compound; space group; case; theory; substitution energy [eV]
CdSnAsSb; Cc; Mg substituting for Cd, 1 in 8; DFT (r2SCAN); -0.68